{"compound": "BiSbSSe2", "space_group": "P3m1", "method": "r²SCAN+rVV10", "mh* (harmonic average over directions) [m₀]": 0.321}
{"compound": "B4NP2As", "space_group": "R3m", "method": "r²SCAN", "remark": "doubtful: the gap is so narrow that the bands may be inverted", "mh* (harmonic average over directions) [m₀]": 0.284}
{"compound": "GaPOSeS2", "space_group": "P1", "method": "TASK", "remark": "doubtful", "mh* (harmonic average over directions) [m₀]": 1.458}
{"compound": "Mg2Cd3Se2S3", "space_group": "Cm", "method": "SCAN+rVV10", "mh* (harmonic average over directions) [m₀]": 0.482}
{"compound": "CsIF", "space_group": "I4/mmm", "method": "PBEsol", "mh* (harmonic average over directions) [m₀]": 1.435, "G_VRH [GPa]": 6.86, "aggregate Young's modulus Y (VRH) [GPa]": 18.33, "elastic stiffness coefficient c11 [GPa]": 23.80, "elastic stiffness coefficient c12 [GPa]": 9.83}
{"compound": "Sr6STeSe4", "space_group": "C2/m", "method": "AM05", "mh* (harmonic average over directions) [m₀]": 0.431}
{"compound": "Na2Li2SSe", "space_group": "P4mm", "method": "r²SCAN", "remark": "doubtful", "mh* (harmonic average over directions) [m₀]": 0.745}
{"compound": "Cd3Zn3S4Te2", "space_group": "P3m1", "method": "r²SCAN", "mh* (harmonic average over directions) [m₀]": 0.304}
{"compound": "SrMgTe2", "space_group": "R-3m", "method": "WC", "mh* (harmonic average over directions) [m₀]": 0.294}
{"compound": "Pb4SnTe5", "space_group": "C2/m", "method": "LDA", "remark": "doubtful", "mh* (harmonic average over directions) [m₀]": 0.061}
{"compound": "Nb2MoO8", "space_group": "P1", "method": "r²SCAN", "mh* (harmonic average over directions) [m₀]": 2.026}
{"compound": "CaNbNO2", "space_group": "I4cm", "method": "HISS", "remark": "doubtful", "mh* (harmonic average over directions) [m₀]": 0.502}
{"compound": "BaMgAsBr", "space_group": "P4/nmm", "method": "TM", "mh* (harmonic average over directions) [m₀]": 0.994}
{"compound": "SrWS4", "space_group": "I41/a", "method": "r²SCAN+SOC", "mh* (harmonic average over directions) [m₀]": 1.482}
{"compound": "CdZn4Te4S", "space_group": "I-4", "method": "TASK", "mh* (harmonic average over directions) [m₀]": 0.334}
{"compound": "GaAsO4", "space_group": "I41/amd", "method": "vdW-DF-cx", "mh* (harmonic average over directions) [m₀]": 2.172}